Calculated properties

crystal; case; theory; remark; result
Ti diffusion along the coincidence interface of Mo(110) with Si-terminated 3C-SiC(111); matched at 6:5 surface cells, rotated by 19.5°, SiC strained by 2.3% and 0.2%; r2SCAN; "this method missed its lab check; an idealized interface"; "excess energy of Ti on a substitutional site over the most favorable Ti configuration there 0.00 eV; energy penalty for Ti as an interstitial or interstitialcy relative to its most stable state there 1.81 eV"
Ti grain-boundary diffusion in fcc Ir along the Σ5 (310)[001] symmetric tilt boundary; -; PBEsol; the same calculation in r2SCAN missed its lab check; "excess energy of Ti on a substitutional site over the most favorable Ti configuration there 0.00 eV; energy of substitutional Ti paired with an Ir-site vacancy, relative to the lowest-energy Ti state there 1.65 eV; energy penalty for Ti as an interstitial or interstitialcy relative to its most stable state there 1.54 eV"
Ti diffusion along the Σ7 (0001) twist grain boundary in hcp Ru; -; r2SCAN; this method missed its lab check; "excess energy of Ti on a substitutional site over the most favorable Ti configuration there 0.00 eV; energy of substitutional Ti paired with an Ru-site vacancy, relative to the lowest-energy Ti state there 1.40 eV"
Ti diffusion along the coincidence interface of Ru(0001) with Ta-terminated WC-type TaN(0001); matched at 16:13 surface cells, rotated by 13.9°, TaN strained by 2.2% and 2.2%; RPBE; "the same calculation in r2SCAN missed its lab check; an idealized interface"; "excess energy of Ti on a substitutional site over the most favorable Ti configuration there 0.00 eV; energy of substitutional Ti paired with an Ru-site vacancy, relative to the lowest-energy Ti state there 1.31 eV"
interfacial diffusion of Ti along the N-terminated Ir(111)–TiN(111) coincidence boundary; matched at 16:13 surface cells, rotated by 13.9°, TiN strained by 0.8% and 0.8%; RPBE; "the same calculation in r2SCAN missed its lab check; an idealized interface"; "excess energy of Ti on a substitutional site over the most favorable Ti configuration there 0.54 eV; energy penalty for Ti as an interstitial or interstitialcy relative to its most stable state there 0.00 eV"